{"formula": "third transition state, F⁻(aq) cleavage of Si-Ge in Si(GeH3)(OH)F-GeH3 (cluster model of SiGe)", "case": "3 further explicit waters, etchant at 1 mol/L, associative path; at this point: H transfer", "xc": "ωB97M-V/SMD//B3LYP-D4", "IAO net charge q(Si) of the central atom [e]": 1.63, "net atomic charge of the leaving Ge from IAO population analysis [e]": -0.19}